Computed values

r²SCAN+rVV10 predicts that tetragonal K3Cd2Cl7 (I4/mmm, No. 139) has a ⟨V_Bader⟩(K) of 23.3 Å3, a ⟨V_Bader⟩(Cd) of 15.0 Å3 and a ⟨V_Bader⟩(Cl) of 33.2 Å3. r2SCAN predicts that tetragonal Ru2AlSi (P4/mmm, No. 123) has an Al quadrupolar coupling constant CQ (absolute value) of 3.29 MHz, a highest zero-field quadrupole resonance frequency of the Al nuclei of 0.986 MHz, an electric field gradient Vzz at Si of 1.12 ×10²¹ V/m² and an EFG asymmetry (Si) of 0.00.